{"compound": "the reaction Ru(C6H6)(chd)* + O* → Ru(chd)* + cyclo[CH(O)CHCHCHCHCH]* on Ru(10-15)", "system": "chd: 1,3-cyclohexadiene", "method": "harmonic transition-state theory on RPBE//rev-vdW-DF2", "remark": "an earlier saddle may be higher", "log10(kf/s⁻¹) at 200 °C, per site at unit coverages": -9.9, "log10(kf/s⁻¹) at 300 °C, per site at unit coverages": -5.8, "log10(kf/s⁻¹) at 400 °C, per site at unit coverages": -3.0, "base-10 logarithm of the per-site reverse rate constant in s⁻¹ at 300 °C and unit coverages": -10.9}
{"compound": "the reaction MoO2Cl2* → MoO2Cl* + Cl* on Mo(110) precovered with 10.7 NH per nm²", "system": "1.12 nm² cell", "method": "harmonic transition-state theory on r2SCAN+rVV10//rev-vdW-DF2", "remark": "the same calculation in rev-vdW-DF2 missed its lab check on clean surfaces' barriers; the layer rearranges into a higher form than its reference, and a lower one may exist; only an estimate, as no saddle converged; may be too fast, as any rise to the separated fragments isn't counted", "base-10 logarithm of the forward reaction rate constant in s⁻¹ at 200 °C": 4.0, "base-10 logarithm of the forward reaction rate constant in s⁻¹ at 300 °C": 5.6, "base-10 logarithm of the forward reaction rate constant in s⁻¹ at 400 °C": 6.8, "log10 of the reactive uptake coefficient at 300 °C, excluding site blocking by the layer": 0.0}
{"compound": "reaction Rh(EtCp)* + O* → Rh* + cyclo[C(CH2CH3)(O)CHCHCHCH]* on Rh(211)", "method": "harmonic transition-state theory on rev-vdW-DF2", "remark": "this method missed its lab check on barriers; the saddle is only one stage's, and another may be higher; DFT didn't follow the whole path", "log10(kf/s⁻¹) at 200 °C, per site at unit coverages": -9.5, "log10(kf/s⁻¹) at 300 °C, per site at unit coverages": -5.7, "log10(kf/s⁻¹) at 400 °C, per site at unit coverages": -3.0, "base-10 logarithm of the per-site reverse rate constant in s⁻¹ at 300 °C and unit coverages": 5.0}
{"compound": "the reaction CCHCHCCCHCC* → CCHCHCCCHC* + C* on Ir(211)", "method": "harmonic transition-state theory on rev-vdW-DF2", "remark": "this method missed its lab check on barriers", "base-10 logarithm of the forward reaction rate constant in s⁻¹ at 200 °C": -0.7, "base-10 logarithm of the forward reaction rate constant in s⁻¹ at 300 °C": 1.8, "base-10 logarithm of the forward reaction rate constant in s⁻¹ at 400 °C": 3.6, "base-10 logarithm of the per-site reverse rate constant in s⁻¹ at 300 °C and unit coverages": 1.0}
{"compound": "dissociation of adsorbed SiClI2 into SiI2* and Cl* on Si-terminated NiSi2(111)", "method": "harmonic transition-state theory on r2SCAN+rVV10//rev-vdW-DF2", "remark": "the same calculation in rev-vdW-DF2 missed its lab check on barriers; a reactant or product has no intact minimum", "base-10 logarithm of the forward reaction rate constant in s⁻¹ at 200 °C": 3.8, "base-10 logarithm of the forward reaction rate constant in s⁻¹ at 300 °C": 5.4, "base-10 logarithm of the forward reaction rate constant in s⁻¹ at 400 °C": 6.5}